DFT results

With rev-vdW-DF2, we obtain for an ordered monolayer of the thiol C8H18S (R-SH → RS* + H*, R = octyl, H* on a surface anion) on bare RuO2(110) (3.4 molecules per nm², 2 per cell) (remark: this kind of calculation missed its lab check; r2SCAN+rVV10's magnetism here may be an artefact; without spin, though the layer may be magnetic) a monolayer thickness (top atom of the uncoated surface to top atom of the molecules, excluding H) of 7.4 Å. With rev-vdW-DF2, we obtain for an ordered monolayer of the thiol C12H26S (R-SH → RS* + H*, R = dodecyl, H* on a surface anion) on bare tetragonal SrTiO3(001), SrO-ended (4.95 molecules per nm², 3 per cell) (remark: this kind of calculation missed its lab check; protons moved, so the layer isn't quite the equation's product) a monolayer thickness (top atom of the uncoated surface to top atom of the molecules, excluding H) of 15.8 Å. With rev-vdW-DF2, we obtain for an ordered monolayer of the carboxylic acid C13H10O2 (R-COOH → RCOO* + H*, R = biphenyl-4-yl, H* on a surface anion) on clean AlN(10-10) surface (4.32 molecules/nm², 2 per cell) (remark: this kind of calculation missed its lab check) a monolayer thickness (top atom of the uncoated surface to top atom of the molecules, excluding H) of 10.2 Å. With rev-vdW-DF2, we obtain for an ordered monolayer of the sulfonic acid C6H6O3S (R-SO3H → RSO3* + H*, R = phenyl, H* on a surface anion) on bare monoclinic ZrO2(001) substrate (3.73 molecules/nm², 1 per cell) (remark: this kind of calculation missed its lab check; includes a rearrangement of the surface) a monolayer thickness (top atom of the uncoated surface to top atom of the molecules, excluding H) of 5.4 Å.